Compound & Space group & System & Method & Remark & E$_{vac}$ − E$_{F}$ [eV] & lab value \\
\hline
(110) NiSn surface & Pnma & 9.6 Å thick film & DFT (LDA) & - & 4.65 & - \\
(100) CuSbS$_{2}$ surface & Pmn2$_{1}$ & 7.7 Å thick film & DFT-PBE & - & 4.47 & CuSbS2 (Pnma): work function 4.86 eV (UPS) \\
(11-20) LiGeSi surface & R3m & 7.7 Å thick film & DFT-PBE & - & 3.43 & - \\
InGaTe$_{2}$ & - & germanium-on-gallium substitution in a sheet, 11.1% Ge doping & DFT-PBEsol & doubtful & 4.49 & - \\
(010) PtAu$_{3}$ surface & C2/m & 4.3 Å thick film & RPBE & - & 4.63 & - \\
InBi & - & (100) film, about 12 Å thick, with Sb for the outermost Bi & DFT-PBEsol & - & 4.27 & - \\
(110) C1b NiMnSb surface & - & 4.2 Å thick film & DFT-PBE & - & 4.36 & - \\
delta-WN & P-6m2 & (11-20) surface, 5.7 Å film & DFT-PBE & - & 4.43 & WN (phase not stated): work function 5 eV \\
(100) rutile-type IrO$_{2}$ surface & - & 6.7 Å thick film & vdW-DF-cx & - & 6.32 & - \\
(11-20) Ti$_{4}$SiPd surface & P-6m2 & 9.0 Å thick film & DFT-PBEsol & - & 4.17 & - \\
ZrAl3 & - & (100) film, about 8 Å thick & DFT (LDA) & - & 4.37 & - \\
LaYGeI$_{2}$ & R3m & two-dimensional (2D) nanosheet, 3-layer stack & PBE+D3(BJ) & doubtful & 4.78 & - \\